Relaxed structures from a DFT study of the aqueous equilibrium [Co(C2O4)(H2O)4]⁺ ⇌ [Co(C2O4)(OH)(H2O)3] + H⁺; ligand, in any protonation state: oxalate

They can include metastable forms and fragments. Learned potentials proposed many of the starting structures.

A dissolved species (2 C, 1 Co, 7 H and 8 O atoms, singlet), relaxed in B3LYP-D4 in a continuum of water:
18
pbc="F F F"
Co -0.194 0.255 0.263
O 0.732 0.208 -1.372
C 0.687 -0.945 -1.959
O 1.227 -1.212 -3.025
C -0.136 -2.003 -1.171
O -0.62 -1.551 -0.062
O -0.282 -3.144 -1.591
O 1.457 -0.273 1.254
O -1.147 0.19 1.977
O 0.29 2.127 0.594
O -1.753 0.867 -0.508
H 1.367 -1.152 1.662
H 2.23 -0.342 0.667
H -0.879 0.903 2.582
H -2.096 0.332 1.811
H 1.172 2.363 0.255
H -0.344 2.665 0.086
H -1.711 0.713 -1.464

A dissolved species (2 C, 1 Co, 7 H and 8 O atoms, singlet), relaxed in B3LYP-D4 in a continuum of water:
18
pbc="F F F"
Co 0.312 -0.186 -0.158
O -1.555 -0.426 -0.117
C -2.208 0.661 0.132
O -3.428 0.752 0.198
C -1.287 1.893 0.363
O -0.028 1.617 0.255
O -1.745 2.998 0.625
O 2.255 0.086 -0.127
O 0.632 -2.076 -0.58
O 0.412 -0.617 1.791
O 0.333 0.139 -1.972
H 0.116 1.072 -2.117
H -0.09 -2.65 -0.268
H 1.049 -1.326 1.989
H 2.512 0.847 0.425
H 0.647 -2.182 -1.548
H 2.512 0.324 -1.036
H -0.44 -0.928 2.143

A dissolved species (2 C, 1 Co, 7 H and 8 O atoms, singlet), relaxed in B3LYP-D4 in a continuum of water:
18
pbc="F F F"
Co -0.327 0.131 -0.027
O 0.865 -0.367 -1.399
C 2.104 -0.365 -1.032
O 3.053 -0.648 -1.753
C 2.302 0.031 0.458
O 1.192 0.3 1.066
O 3.413 0.071 0.972
O -0.505 -1.781 0.531
O -1.85 -0.084 -1.249
O -1.55 0.591 1.433
O -0.295 1.911 -0.505
H -0.048 -2.384 -0.081
H -1.427 -2.091 0.557
H -2.692 -0.24 -0.787
H -1.972 0.749 -1.738
H -1.212 0.319 2.305
H -1.596 1.564 1.458
H 0.544 2.294 -0.207

A dissolved species (2 C, 1 Co, 7 H and 8 O atoms, singlet), relaxed in B3LYP-D4 in a continuum of water:
18
pbc="F F F"
Co 0.245 -0.181 -0.168
O -1.62 -0.446 -0.203
C -2.297 0.613 0.1
O -3.519 0.68 0.146
C -1.401 1.843 0.423
O -0.137 1.595 0.316
O -1.882 2.922 0.744
O 2.18 0.104 -0.054
O 0.543 -2.058 -0.665
O 0.271 -0.696 1.765
O 0.327 0.227 -1.963
H 0.003 1.132 -2.088
H 0.512 -2.132 -1.636
H 1.004 -1.29 2
H 2.423 0.79 0.594
H 1.425 -2.38 -0.41
H 2.463 0.446 -0.921
H -0.539 -1.17 2.02

A dissolved species (2 C, 1 Co, 7 H and 8 O atoms, singlet), relaxed in B3LYP-D4 in a continuum of water:
18
pbc="F F F"
Co 0.147 -0.298 0.102
O -0.367 1.18 1.15
C -0.44 2.285 0.483
O -0.751 3.373 0.952
C -0.097 2.116 -1.025
O 0.214 0.902 -1.344
O -0.131 3.061 -1.802
O -1.774 -0.673 -0.305
O 0.615 -1.835 -1.021
O 1.937 -0.081 0.486
O 0.038 -1.471 1.674
H -2.022 -1.607 -0.187
H -2.368 -0.172 0.28
H 0.319 -1.734 -1.943
H 1.589 -1.872 -1.057
H 2.279 0.656 -0.043
H 0.882 -1.42 2.158
H -0.071 -2.41 1.443

A dissolved species (2 C, 1 Co, 7 H and 8 O atoms, singlet), relaxed in B3LYP-D4 in a continuum of water:
18
pbc="F F F"
Co 0.288 -0.148 0.185
O -0.655 1.376 -3.244
C -0.553 0.971 -2.092
O 0.461 0.315 -1.629
C -1.68 1.218 -1.043
O -1.417 0.731 0.121
O -2.701 1.826 -1.349
O -0.554 -1.81 -0.342
O 1.139 1.529 0.657
O 1.937 -0.999 0.266
O 0.062 -0.551 2.088
H 0.063 -2.541 -0.155
H -1.364 -2.001 0.163
H 0.777 1.899 1.482
H 2.074 1.326 0.844
H 2.298 -1.025 -0.633
H 0.66 -1.269 2.362
H -0.836 -0.847 2.319

A dissolved species (2 C, 1 Co, 7 H and 8 O atoms, quintet), relaxed in B3LYP-D4 in a continuum of water:
18
pbc="F F F"
Co 0.549 0.016 0.189
O 0.066 0.904 -1.582
C -1.157 0.791 -1.95
O -1.651 1.257 -2.977
C -2.04 -0.03 -0.952
O -1.396 -0.444 0.083
O -3.228 -0.231 -1.186
O 2.284 0.504 0.331
O 0.469 -1.053 2.027
O -0.091 1.746 1.265
O 1.041 -1.756 -0.818
H 2.511 1.364 0.722
H -0.365 -1.54 2.137
H 1.172 -1.717 2.131
H -0.004 2.559 0.74
H 0.415 1.908 2.078
H 0.825 -1.726 -1.766
H 0.6 -2.551 -0.473

A dissolved species (2 C, 1 Co, 5 H and 7 O atoms, quintet), relaxed in B3LYP-D4 in a continuum of water:
15
pbc="F F F"
Co -0.18 0.148 -0.429
O -0.816 -0.543 1.292
C -0.185 -0.115 2.339
O -0.499 -0.346 3.499
C 1.07 0.746 1.994
O 1.252 0.9 0.726
O 1.784 1.201 2.88
O -1.201 1.446 -1.089
O -0.871 -1.633 -1.193
O 1.328 -0.081 -1.797
H -2.059 1.622 -0.663
H -1.712 -1.95 -0.82
H -0.953 -1.704 -2.16
H 1.091 -0.35 -2.701
H 1.952 0.66 -1.88

A dissolved species (2 C, 1 Co, 7 H and 8 O atoms, quintet), relaxed in B3LYP-D4 in a continuum of water:
18
pbc="F F F"
Co 0.143 -0.601 -0.111
O -0.581 1.172 0.501
C -0.006 2.224 0.032
O -0.304 3.386 0.297
C 1.165 1.906 -0.958
O 1.355 0.65 -1.132
O 1.8 2.817 -1.486
O 0.834 -2.165 -0.687
O -1.326 -1.479 1.12
O -1.339 -0.532 -1.655
O 1.449 -0.488 1.585
H 1.436 -1.285 2.141
H -1.317 -1.158 2.038
H -1.744 0.349 -1.727
H 0.417 -2.998 -0.409
H -0.955 -0.706 -2.531
H 1.21 0.245 2.177
H -2.235 -1.339 0.805

A dissolved species (2 C, 1 Co, 7 H and 8 O atoms, quintet), relaxed in B3LYP-D4 in a continuum of water:
18
pbc="F F F"
Co -0.158 0.342 -0.008
O -0.748 -0.706 1.585
C -1.5 -1.717 1.324
O -2.022 -2.453 2.157
C -1.721 -1.969 -0.205
O -1.111 -1.131 -0.969
O -2.424 -2.902 -0.586
O -1.371 1.675 -0.066
O 0.746 1.074 -1.818
O 1.537 -1.002 -0.146
O 1.231 1.374 1.209
H -1.069 2.581 -0.251
H 1.509 -1.566 -0.937
H 1.71 2.084 0.748
H 1.716 1.128 -1.791
H 2.408 -0.571 -0.162
H 0.821 1.797 1.982
H 0.444 1.964 -2.066

A dissolved species with 12 outer waters (2 C, 1 Co, 31 H and 20 O atoms, singlet), relaxed in B3LYP-D4 in a continuum of water:
54
pbc="F F F"
Co 0.438 0.423 0.343
O 1.845 -0.196 -0.766
C 1.806 -1.458 -0.988
O 2.602 -2.075 -1.697
C 0.643 -2.182 -0.258
O -0.032 -1.408 0.516
O 0.417 -3.378 -0.429
O 1.675 0.196 1.851
O -1.029 0.963 1.478
O 0.967 2.285 0.19
O -0.706 0.523 -1.138
H 1.271 0.401 2.726
H 2.513 0.728 1.734
H -0.787 1.063 2.428
H -1.482 1.792 1.146
H 1.773 2.437 -0.395
H 0.255 2.855 -0.144
H -1.119 1.4 -1.161
O -2.95 -0.876 -0.582
H -2.078 -0.432 -0.772
H -2.793 -1.843 -0.683
O -0.051 0.418 3.916
H -0.13 0.673 4.846
H -0.489 -0.468 3.808
O 3.189 2.583 -1.157
H 3.161 2.091 -2.027
H 3.464 3.489 -1.365
O -3.648 -0.971 2.089
H -3.385 -0.874 1.139
H -3.78 -0.063 2.401
O 3.004 1.25 -3.48
H 3.579 0.469 -3.455
H 2.081 0.883 -3.505
O -4.388 1.486 -0.613
H -4.017 0.575 -0.631
H -5.11 1.449 0.032
O 3.96 1.441 1.282
H 4.232 2.166 1.866
H 3.799 1.863 0.407
O -2.4 -3.614 -0.665
H -1.434 -3.638 -0.492
H -2.801 -4.02 0.119
O -2.225 2.938 0.229
H -3.065 2.493 -0.058
H -2.497 3.753 0.677
O -1.212 -1.891 3.078
H -2.113 -1.586 2.813
H -0.726 -1.883 2.229
O 0.475 0.257 -3.515
H 0.037 0.365 -2.62
H -0.108 0.709 -4.143
O 2.883 -4.829 -2.116
H 3.75 -4.863 -2.548
H 2.733 -3.873 -1.942
